First-principles data

| compound | space group | system | method | remark | formation energy [eV] |
|---|---|---|---|---|---|
| tetragonal AlNiTi₂ | I4/mmm | V_Ni⁰ center, 32 atoms per supercell, pure elements as reference | PET-OMat-S (machine-learned potential) | - | 1.28 |
| rhombohedral Fe₃Ge₂Ti₂ | R3m | Geᵢ⁰ center, 28 atoms per supercell, pure elements as reference | r2SCAN | doubtful: it includes the strain energy of another functional's geometry | 0.34 |
| triclinic Ge₆Sn | P1̄ | Ge_Sn⁰ center, supercell of 28 atoms, under germanium-rich conditions | PBEsol | - | 0.08 |
| tetragonal Ge₂N₄Sn | I4̄2d | V_N⁰ center, 28 atoms per supercell, pure elements as reference | r2SCAN | - | 2.00 |